{"formula": "BaRh2GeAs", "sg": "I4mm", "case": "+1.5% (001) biaxial strain", "xc": "HSE06", "calculated band gap [eV]": 0.00}
{"formula": "MnRh", "sg": "Pm-3m", "case": "+2.4% (110) biaxial strain, out-of-plane dimension fixed", "xc": "r2SCAN", "remark": "without LO-TO splitting", "highest-frequency Γ mode without LO–TO splitting [cm^-1]": 221}
{"formula": "KRhSe2", "sg": "R3m", "xc": "HSE12", "frequency of the lowest Γ-point optical mode (negative values denote imaginary frequencies) [cm^-1]": 98.36}
{"formula": "BaRh2Sb", "sg": "R-3m", "xc": "r2SCAN", "resistivity ρ at 300 K [μΩ cm]": 33.2}
{"formula": "RhPdZnAl", "sg": "P4mm", "case": "P = 12 GPa", "xc": "N12", "frequency of the lowest Γ-point optical mode (negative values denote imaginary frequencies) [cm^-1]": 136.6}
{"formula": "LiLa2TaS4O2", "sg": "P1", "xc": "MACE-MPA-0 (machine-learned potential)", "compression modulus [GPa]": 50}
{"formula": "Al2HfO5", "sg": "C2/c", "xc": "r2SCAN+D3(BJ)-ATM", "remark": "doubtful", "electron effective mass [m₀]": 1.12}
{"formula": "Mn2AlSi", "sg": "P4/mmm", "xc": "PBEsol", "remark": "without LO-TO splitting", "highest-frequency Γ mode without LO–TO splitting [cm^-1]": 359}
{"formula": "RhCu", "sg": "P4mm", "xc": "HSE06", "formation energy [eV atom⁻¹]": 0.08}
{"formula": "gamma-P3N5", "sg": "Imm2", "case": "-2% uniaxial strain along [100]", "xc": "GLLB-SC", "calculated E_g^dir [eV]": 5.657}
{"formula": "Cd2SSe", "sg": "R3m", "case": "+1.5% biaxial strain in the (0001) plane", "xc": "PBEsol on HSE06 bands with spin–orbit coupling", "one-third of the trace of the electron mobility tensor at room temperature [cm2/V·s]": 525.2, "directionally averaged electron mobility in the plane of the applied strain at room temperature [cm2/V·s]": 535.0, "μ_e at room temperature (⊥ strained plane) [cm2/V·s]": 505.7, "p-type carrier mobility at room temperature (orientational average) [cm2/V·s]": 40.33, "mean μ_p within the strained plane at room temperature [cm2/V·s]": 50.76, "μ_p normal to the strained plane at room temperature [cm2/V·s]": 19.47}
{"formula": "In2CN2O2", "sg": "P63/mmc", "xc": "HSE06+BSE", "real part of the complex refractive index at 589 nm with excitonic effects": 2.193}